First-principles data

DFT-HSE06 gives La on Al's site next to Zr on Al's site in α-Al2O3 (R-3c) (charge +2, spin 1/2, about C1 symmetry, nucleus: Al with 6 O at 1.78 to 2.03 Å, 1.97 Å from the atom with the most spin) a quadrupole coupling eQVzz/h of ²⁷Al of 5.44 MHz, a field-gradient asymmetry η of 0.77, a net spin on the atom (in its Voronoi cell) of -0.007 electrons, a net s spin on the atom (in its PAW sphere) of -0.002 electrons, a net p spin on the atom (in its PAW sphere) of -0.003 electrons and a net d spin on the atom (in its PAW sphere) of -0.002 electrons.

DFT-HSE06 predicts that a complex of scandium replacing aluminum and a native nitrogen interstitial in AlN (charge +1, spin 1, about Cs symmetry, nucleus: Al with 4 N at 1.83 to 1.86 Å, 1.83 Å from the atom with the most spin) has a quadrupole coupling eQVzz/h of ²⁷Al of 11.5 MHz, a field-gradient asymmetry η of 0.38, a net spin on the atom (in its Voronoi cell) of 0.032 electrons, a net s spin on the atom (in its PAW sphere) of 0.003 electrons, a net p spin on the atom (in its PAW sphere) of 0.013 electrons and a net d spin on the atom (in its PAW sphere) of 0.012 electrons.